formula	space group	functional	result
hexagonal Cs2KP	P63/mmc	hybrid DFT (HSE06)	calculated least direct gap 1.02 eV
monoclinic La2CrO2I4	C2/m	r2SCAN+U	calculated least direct gap 1.33 eV
TlCu(CN)2	P21/c	hybrid DFT (HSE06)	calculated least direct gap 3.33 eV; density 4.00 g/cm³
TlBa2NbO6	R-3	hybrid DFT (HSE06)	calculated least direct gap 3.97 eV; density 7.50 g/cm³; energy above competing phases -26 meV/atom